Calculated properties

Calculations on BaPtZn2Si [I4mm] with vdW-DF3-opt2 yield an E_f of -0.51 eV atom⁻¹.
With vdW-DF-cx, we obtain for tetragonal Mg2LaPd2 [I4/mmm, No. 139] (remark: doubtful: it includes the strain energy of another functional's geometry) an E_f of -0.62 eV atom⁻¹.
With SCAN, we obtain for trigonal ordered Cs0.5Na0.5AgSe [P-3m1, No. 164] (remark: doubtful: it includes the strain energy of another functional's geometry) an E_f of -0.74 eV atom⁻¹.
With HSE06, we obtain for monoclinic Ge3SSe2 [C2/c, No. 15] (remark: doubtful: it includes the strain energy of another functional's geometry) an E_f of -0.12 eV atom⁻¹.
With WC, we obtain for Cu2GeSTe2 [Imm2] an E_f of -0.05 eV atom⁻¹.
With TM, we obtain for tetragonal Ti2AgCu [P4mm, No. 99] an E_f of -0.07 eV atom⁻¹.
With optB88-vdW, we obtain for tetragonal Y2CoCuC [P4/mmm, No. 123] an E_f of -0.44 eV atom⁻¹.
Calculations on TiRhBi [F-43m] with RPA@r2SCAN yield an E_f of -0.58 eV atom⁻¹.
Calculations on monoclinic ordered La3N2Se0.5S0.5 [C2/m, No. 12] with r2SCAN yield an E_f of -1.82 eV atom⁻¹.
Calculations on D022 VNi3 [I4/mmm, No. 139] with HSE06 yield an E_f of -0.12 eV atom⁻¹.
Calculations on monoclinic Zn2Ge3O8 [C2/m, No. 12] with PBEsol yield an E_f of -1.66 eV atom⁻¹.
With r2SCAN+SOC, we obtain for trigonal HfNb2TaN4 [P3m1, No. 156] an E_f of -1.41 eV atom⁻¹.